At the PBEsol on HSE06 geometries level, a germanium–silicon divacancy (VGe–VSi) in zincblende SiGe [F4̄3m] (an ordered alloy, charge -1, spin 1/2, about C1 symmetry, nucleus: Ge with 3 Si at 2.41 to 2.49 Å, 3.61 Å from the atom with the most spin) (remark: the ground state is unsure; sensitive to the k-mesh) shows a local spin population from Voronoi analysis of 0.153 electrons.
At the DFT-HSE06 level, interstitial hydrogen (Hᵢ) in elemental silicon (charge 0, spin 1/2, about D3d symmetry, nucleus: Si with 4 Si at 2.34 to 2.36 Å, 3.55 Å from the atom with the most spin, mean of 6 alike) (remark: this charge is never the stable one; probably depends on the cell's size) shows a local spin population from Voronoi analysis of 0.014 electrons, a net s-electron spin within the atom's projector augmented-wave sphere of 0.001 electrons, a p-projected spin magnetization within the atom's PAW sphere of -0.001 electrons and an atomic d spin population ρd (PAW sphere) of 0.002 electrons.
At the DD-PBE0 on HSE06 geometries level, Fe on Si's site in 4H-SiC [P63mc] (4H polytype, charge -1, spin 5/2, on the hexagonal site of Si, about C3v symmetry, nucleus: Si with 4 C at 1.84 to 1.90 Å, 3.08 Å from the atom with the most spin, mean of 6 alike) shows a local spin population from Voronoi analysis of 0.024 electrons.
According to r²SCAN on HSE06 geometries, a vacancy of C next to a vacancy of C in C [Fd-3m] (charge +1, spin 1/2, about Cs symmetry, nucleus: C with 4 C at 1.54 to 1.56 Å, 2.43 Å from the atom with the most spin, mean of 2 alike, the higher in isotropic coupling's size of 2 such) (remark: may be spin-contaminated) has a local spin population from Voronoi analysis of 0.023 electrons.
At the DD-PBE0 on HSE06 geometries level, a fluorine–nitrogen defect pair (FO–NO) in baddeleyite-type hafnium(IV) oxide (charge -1, spin 1/2, on the O site with 4 Hf at a mean 2.20 Å and the O site with 3 Hf at a mean 2.08 Å, about C1 symmetry, nucleus: Hf with 6 O at 2.07 to 2.28 Å and 1 F at 2.17 Å, with the most spin) shows a local spin population from Voronoi analysis of 0.272 electrons.
At the DD-PBE0 on HSE06 geometries level, a nitrogen–vacancy defect pair (NO–VO) in sinoite (disilicon dinitride oxide) (charge 0, spin 1/2, about Cs symmetry, nucleus: Si with 3 N at 1.75 to 1.77 Å, 3.02 Å from the atom with the most spin, mean of 2 alike) shows a local spin population from Voronoi analysis of -0.002 electrons.
At the DD-PBE0 on HSE06 geometries level, a nitrogen–copper defect pair (N_O–Cuᵢ) in α-quartz silicon(IV) oxide [P3₂21] (charge -1, spin 1/2, about C1 symmetry, nucleus: Si with 4 O at 1.65 to 1.74 Å and 1 Cu at 2.31 Å, 2.31 Å from the atom with the most spin) (remark: this charge is never the stable one) shows a local spin population from Voronoi analysis of 0.268 electrons.
According to r²SCAN on HSE06 geometries, a carbon–oxygen defect pair (C_N–Oᵢ) in β-trisilicon tetranitride (charge 0, spin 1/2, on the N site with 3 Si at a mean 1.74 Å, about Cs symmetry, nucleus: Si with 3 N at 1.71 to 1.74 Å and 1 C at 1.85 Å, 2.4 Å from the atom with the most spin) has a local spin population from Voronoi analysis of 0.003 electrons.
According to r²SCAN on HSE06 geometries, an oxygen divacancy (VO–VO) in monoclinic hafnium zirconate [Pc] (polar orthorhombic phase, Hf and Zr in alternate (001) planes, charge +1, spin 1/2, on the O site with 1 Hf and 2 Zr at a mean 2.11 Å and the O site with 2 Hf and 2 Zr at a mean 2.19 Å, about C1 symmetry, nucleus: Hf with 7 O at 2.04 to 2.26 Å, 6.5 Å from the atom with the most spin) has a local spin population from Voronoi analysis of 0.004 electrons.
According to DD-PBE0 on HSE06 geometries, an oxygen–vacancy defect pair (OAs–VGa) in gallium monoarsenide (charge -1, spin 1/2, about Cs symmetry, nucleus: Ga with 4 As at 2.46 to 2.50 Å, 2.47 Å from the atom with the most spin, mean of 2 alike) has a local spin population from Voronoi analysis of 0.034 electrons.
According to DD-PBE0 on HSE06 geometries, a native gallium interstitial (Gaᵢ) in gallium monophosphide (charge +2, spin 1/2, about Td symmetry, nucleus: P with 4 Ga at 2.33 to 2.37 Å, 4.57 Å from the atom with the most spin, mean of 12 alike) has a local spin population from Voronoi analysis of 0.007 electrons.
According to r²SCAN on HSE06 geometries, a native oxygen interstitial (Oᵢ) in sapphire (aluminum(III) oxide) (charge +2, spin 1, about C1 symmetry, nucleus: Al with 6 O at 1.77 to 1.94 Å, 1.87 Å from the atom with the most spin) (remark: a lower, rearranged state exists; the ground state is unsure) has a local spin population from Voronoi analysis of 0.000 electrons.